Computed values

1. hydroxylated (1̄11) face of monoclinic-phase HfO₂ bearing 2.3 terminal and 2.3 bridging OH groups per square nanometer, C atom (bonded to 2 H and 2 C; one of 2 alike) of intact adsorbed BuOH, adsorbed at a surface density of 0.76 × 10¹⁴ per cm²: r²SCAN ΔSCF on r²SCAN+rVV10 geometries (remark: not checked against measurements) core-level C 1s binding-energy shift (relative to C bonded to 2 H and 2 C in gaseous BuOH, a mean over 2 such atoms) 0.04 eV, initial-state part of the C 1s shift (relative to C bonded to 2 H and 2 C in gaseous BuOH, a mean over 2 such atoms) 1.12 eV, final-state (screening) part of the C 1s shift (relative to C bonded to 2 H and 2 C in gaseous BuOH, a mean over 2 such atoms) -1.08 eV
2. surface-hydroxylated m-ZrO₂(1̄11) (4.5 OH_br/nm²), C atom (bonded to 3 H and Ga; C-Ga 1.98 Å) of intact adsorbed GaMe3, adsorbed at a surface density of 0.75 × 10¹⁴ per cm²: PBEsol ΔSCF on r²SCAN+rVV10 geometries (remark: not checked against measurements; a bond of the surface opens) ΔEB(C 1s) relative to gas-phase TMGa (C bound to 3 H and Ga) -1.73 eV
3. α-cristobalite SiO2(101) with 4.9 single silanols per nm², C atom (in C12H14Y; bonded to H, 2 C and Y; one of 8 alike) of the adsorbed product of the step O-H* + Y(MeCp)3 → O-Y(MeCp)2* + MeCpH, coverage 0.61 per nm²: PBEsol ΔSCF on r²SCAN+rVV10 geometries (remark: not checked against measurements; the product may have lower forms) core-level C 1s binding-energy shift (relative to C bonded to H, 2 C and Y in gaseous Y(MeCp)3, C-C 1.41 Å, C-Y 2.72 Å) -0.19 eV
4. Al₂O₃ (amorphous, 7.2 surface OH per nm²), C atom (in C12H33N4Zr; bonded to 3 H and N; one of 4 alike) of reacted Zr(NEtMe)4 (turned into C12H33N4Zr (with H from the slab, on O)), adsorbed at a surface density of 0.45 × 10¹⁴ per cm²: PBEsol ΔSCF on r²SCAN+rVV10 geometries (remark: not checked against measurements; one small patch, and a learned potential made the glass; the surface is metastable, as it has a lower form; other products may be lower) ΔBE C 1s vs. isolated Zr(NEtMe)4 molecule (C bonded to 3 H and N, 4-atom average) 0.03 eV